[PBEsol on r2SCAN geometries] added Ir atom in a-La₂Hf₂O₇, net charge 0, mean of per-cell minimum-energy sites (remark: not checked against measurements; a learned potential made the glass): solution energy referenced to bulk Ir = 3.36 eV, formation energy with μ_Ir set to the energy of an isolated Ir atom = -5.02 eV
[ωB97M-V/C-PCM//B3LYP-D4] aqueous-phase attack of the HF₂⁻ ion that cleaves the Si–N bond of SiF₃-NHSiH₃ (a cluster representing silicon nitride), with 1 more explicit water and 1 M etchant, adduct-forming associative path (remark: this method missed its lab check; the change with temperature is unreliable; with so few waters the barrier may be far off; ωB97M-V's Si-N barriers are far below those from measured etch rates): log10 of the reaction rate per bond in 1/s from the Eyring equation at 80 °C with 1 M etchant = 7.3
[RPBE on rescaled PBEsol geometries] Cu (space group Fm3̄m, cubic), Pt solute atom at the (111) surface, referenced to platinum replacing a surface-layer copper atom in the middle of the terrace, one solute per 7.6 Å of step, on unreconstructed vicinal (332) with terraces of width 11.7 Å and close-packed B steps exposing triangular microfacets (remark: not checked against measurements): substitutional site energy at a step-edge Cu position = 0.21 eV, site energy for substitution of a top-layer Cu atom at the foot of the step = -0.05 eV, site energy as a step-attached adatom (extra Cu atom referenced to the bulk) = 0.79 eV, site energy of the solute adsorbed on the terrace, with a bulk reservoir for the extra copper atom = 1.61 eV
[TASK] H_i near the amorphous-SiO₂/β-Ga₂O₃(010) heterointerface, 1.6 Å inside a-SiO₂ from interface 2, coordinated by 1 O (q = +1) or 1 Ga (q = -1) (remark: one site in one model; shallow levels aren't counted; its depth differs with its charge): stable charge with the Fermi level at the VBM of β-Ga₂O₃ = 1 e, stable charge with the Fermi level at the CBM of β-Ga₂O₃ = -1 e
[TASK on r2SCAN geometries] AlAs (F-43m) at 6.25% C occupancy of the Al site (1.4×10²¹ C atoms per cm³), regularly spaced neutral dopants, constrained to the pristine r2SCAN cell, no SO coupling (remark: not checked against measurements): percentage contribution of carbon to the conduction band minimum (CBM) = 9.3 %, exchange splitting of the conduction band minimum (minority minus majority spin) = 0.107 eV
[PBEsol on r2SCAN geometries] CuAl₂ (space group I4/mcm, tetragonal), vacancy-mediated migration of vanadium, substituting for Al, as a complex with a vacant Al site (remark: the same calculation in r2SCAN missed its lab check; an upper bound): activation energy of diffusion at a fixed vacancy concentration = 0.69 eV
[hybrid DFT (HSE06)] ZB InP, Bi substitutional on In, total magnetic moment 0 μB for q = +2 and 1 μB for q = +1 (remark: from an extrapolated curve; such barriers missed their lab check, and real ones can be far lower): classical activation energy for electron capture at charge +2, from the CC diagram = 0.74 eV
[r2SCAN on HSE06 geometries] wurtzite ZnO, complex formed by a Cu substitutional on Zn and a Na substitutional on Zn, charge 0, spin 1, about Cs symmetry, nucleus: Zn with 4 O at 1.96 to 1.97 Å, 3.25 Å from the atom with the most spin, mean of 2 alike (remark: the isotropic part lacks core polarization): ⁶⁷Zn isotropic hyperfine interaction A_iso = -4.44 MHz, ⁶⁷Zn anisotropic hyperfine constant b (A∥ = a + 2b) = 0.65 MHz
[binary-encounter-Bethe (BEB) theory on G0W0 levels//ωB97X-D3(BJ)] gaseous BiF2, name: bismuth difluoride (remark: not checked against measurements): total electron ionization cross section at 70 eV = 6.51 Å², total electron ionization cross section at 100 eV = 6.56 Å², total electron ionization cross section at 200 eV = 5.55 Å², total electron ionization cross section at 500 eV = 3.45 Å², total electron ionization cross section at 1000 eV = 2.15 Å²
[DFT (PBEsol)] ZnS (space group F4̄3m, cubic), fully relaxed (111)[112̄] shear deformation: Cauchy shear stress at 56% shear strain = 5.24 GPa
[r2SCAN+rVV10] clean Y₂O₃(111) slab with the bixbyite structure, reaction YCl3* + PMe3(g) → YCl3(PMe3)* at a top Y atom (originally bonded to 5 O), periodic surface cell, 1.94 nm² in area (remark: not checked against measurements; a state may be metastable): ligand-uptake reaction energy = -0.31 eV
[LC-ωPBE-D3(BJ)/SMD//B3LYP-D4] aqueous reaction Si(NHSiH₃)₂F-NHSiH₃ + H₃PO₄ + H₃O⁺ (Si–N cleavage, silicon nitride cluster model), reactants plus 3 explicit H2O, preformed etchant complex conc. 1 M, associative mechanism (remark: this method missed its lab check): ΔG of the reactant complex vs. separated reactants (25 °C) = 16.2 kJ mol⁻¹, Gibbs energy of activation Δ‡G for TS1 measured from the isolated reactants (formation of the Si-O bond, 25 °C) = 27.0 kJ mol⁻¹, relative Gibbs energy of the intermediate adduct (25 °C, separated reactants taken as zero) = -8.1 kJ mol⁻¹, ΔG(isolated reactants → transition state 2) for cleavage of the Si–N bond at 25 °C = 9.9 kJ mol⁻¹
[HSE06+D3(BJ)] interstitial H atom close to the interface of amorphous HfO₂ with single-layer WSe₂, 0.4 Å into the monolayer WSe2 from interface 2, bonded to 1 O at charge +1, bonded to 1 Hf at charge -1, Fermi level at the VBM of monolayer WSe2, against H2 molecules (remark: one site in one model; not checked against measurements): E_form(q = 0) = 1.87 eV, E_form(q = -1) = 2.61 eV
[LC-ωPBE-D3(BJ)/SMD//B3LYP-D4] Si–N bond-breaking reaction of Si(OH)₂F-NHSiH₃ (a cluster representing silicon nitride) with HF and H₃PO₄ in water, 1 M pre-complexed etchant, +3 explicit H2O, associative route, alternative to the lowest route found (remark: this method missed its lab check; ωB97M-V's Si-N barriers are far below those from measured etch rates): Gibbs energy of activation at 25 °C taken as the largest increase from the reactants or any preceding minimum = 55.0 kJ mol⁻¹
[hybrid DFT (HSE06)] monoclinic HfO2 (space group P21/c), Hg on Hf's site, charge -1, spin 1/2, about C1 symmetry, nucleus: O with 3 Hf at 2.05 to 2.14 Å, 2.67 Å from the atom with the most spin: principal component of A(¹⁷O) with the smallest absolute value = 0.58 MHz, principal component of A(¹⁷O) with the second-largest magnitude = 0.79 MHz, oxygen-17 hyperfine interaction tensor eigenvalue farthest from zero = -13.6 MHz, core-polarisation term of the isotropic ¹⁷O HFCC = 3.95 MHz
[r2SCAN+rVV10] initially bare SrO-terminated tetragonal SrTiO₃(001) surface with 2 Br in place of each of 0.8 O per nm², periodic surface cell, 1.21 nm² in area: broken back-bond count per simulation cell = 0